Rb2K6Hg3O (C2/m) was studied in r²SCAN, where its plasma frequency ωp equals 1.85 eV, its Fermi-surface rms average of vF equals 3.30 ×10⁵ m/s, its electrical resistivity times electron MFP equals 50.2 ×10⁻¹⁶ Ω m², its ωp,min equals 1.65 eV, its Drude plasma energy (maximum over directions) equals 2.15 eV and its ρλ product along the best axis equals 40.4 ×10⁻¹⁶ Ω m².
K4TlBr5 (I4/m) was studied in r2SCAN shifted to the HSE06 gap + spin-orbit coupling, where its refractive index at 589 nm (E ⊥ c) equals 1.78 and its index of refraction for c-polarized light (589 nm) equals 1.83.
Within r²SCAN, La2Ni3CuAs4 (lanthanum nickel copper arsenide) (P-4m2, no. 115) (remark: metallic, and in good metals electrons carry most of the heat) is found to have a ratio of bulk modulus to shear modulus of 2.16, a longitudinal sound velocity of 4.92 km/s, a transverse acoustic velocity of 2.63 km/s, an average sound velocity of 2.94 km/s, a characteristic Debye temperature Θ of 339 K and a minimum phonon thermal conductivity of 0.85 W/(m K).
Within r²SCAN, Zr2Cu2Ga3 intermetallic (Cmcm, no. 63) is found to have an unscreened Drude ħω_p of 2.84 eV, a minimum unscreened plasma energy over polarizations of 2.19 eV, a lowest plasmon frequency of 15.59 eV, a solar absorptivity of the opaque material of 45 %, a light transmittance τv of a 10 nm layer of 25 % and a width of the hyperbolic frequency range of 0.00 eV.